wurtzite AlN, Pd_Al center, charge 0, spin 3/2, about C3v symmetry, nucleus: N with 4 Al at 1.89 to 1.91 Å, 3.07 Å from the atom with the most spin; r2SCAN on HSE06 geometries (remark: in a test radical the isotropic part was over 25% off the all-electron value); isotropic ¹⁴N hyperfine coupling a: 1.67 MHz; axial ¹⁴N hyperfine coupling b (A∥ = a + 2b): 0.44 MHz
cubic BN, Si_B-H_i, charge +1, spin 1/2, about C3v symmetry, nucleus: N with 4 B at 1.56 to 1.60 Å and 1 H at 1.79 Å, 1.79 Å from the atom with the most spin, mean of 3 alike; r2SCAN on HSE06 geometries (remark: this charge is never the stable one; in a test radical the isotropic part was over 25% off the all-electron value); isotropic ¹⁴N hyperfine coupling a: 19.3 MHz; axial ¹⁴N hyperfine coupling b (A∥ = a + 2b): 3.48 MHz
wurtzite GaN, Be_Ga-Zn_Ga, charge -1, spin 1/2, about C1 symmetry, nucleus: N with 1 Be at 1.83 Å and 3 Ga at 1.94 to 1.95 Å, 2.82 Å from the atom with the most spin; DFT-HSE06; isotropic ¹⁴N hyperfine coupling a: 11.5 MHz; axial ¹⁴N hyperfine coupling b (A∥ = a + 2b): 3.90 MHz; quadrupole coupling eQVzz/h of ¹⁴N: -0.65 MHz; field-gradient asymmetry η: 0.50; net spin on the atom (in its Voronoi cell): 0.073 electrons; net s spin on the atom (in its PAW sphere): 0.005 electrons